GaIn₅N₅As (space group P3m1, No. 156) by PBEsol -> C33 200.2 GPa, C44 20.48 GPa, Poisson's ratio νH in the Hill approximation 0.365, theoretical Vickers hardness (Hv, empirical model) 5.052 GPa, isotropic aggregate VP 4.875 km s⁻¹, polycrystalline shear wave velocity 2.245 km s⁻¹